{"formula": "the gas-phase insertion HfCl4 + SiHCl → Hf(SiHCl2)Cl3", "xc": "ωB97M-V//ωB97X-D3(BJ)", "remark": "this method missed its lab check on transition metals' reaction enthalpies; the bond is only partly broken in the product", "enthalpy of reaction at 298 K [kJ/mol]": -81.1, "ΔG of reaction at 100 °C and 1 bar [kJ/mol]": -24.3, "ΔG of reaction at 200 °C and 1 bar [kJ/mol]": -8.3, "ΔG of reaction at 300 °C and 1 bar [kJ/mol]": 7.6, "ΔG of reaction at 400 °C and 1 bar [kJ/mol]": 23.4}
{"formula": "gas-phase reaction Ru(CH2CHCH2)2(cod) + Si2H6 → Ru(CH2CHCH2)(SiH3)(cod) + SiH3CH2CHCH2", "case": "cod: 1,5-cyclooctadiene", "xc": "ωB97M-V//ωB97X-D3(BJ)", "remark": "not checked against measurements", "enthalpy of reaction at 298 K [kJ/mol]": 18.8, "ΔG of reaction at 100 °C and 1 bar [kJ/mol]": -2.5, "ΔG of reaction at 200 °C and 1 bar [kJ/mol]": -7.6, "ΔG of reaction at 300 °C and 1 bar [kJ/mol]": -12.6, "ΔG of reaction at 400 °C and 1 bar [kJ/mol]": -17.4}
{"formula": "gas-phase ligand-exchange reaction BBr3 + SiH2I2 → BBr2I + SiH2BrI", "xc": "r2SCAN-D4//ωB97X-D3(BJ)", "remark": "not checked against measurements", "enthalpy of reaction at 298 K [kJ/mol]": 6.1}
{"formula": "the gas-phase oxidative addition Pt(CH2CHCH2)2 + SiH4 → PtH(CH2CHCH2)2(SiH3)", "xc": "PBE0-D3(BJ)//ωB97X-D3(BJ)", "remark": "the same calculation in ωB97M-V missed its lab check on transition metals' reaction enthalpies", "enthalpy of reaction at 298 K [kJ/mol]": -18.2}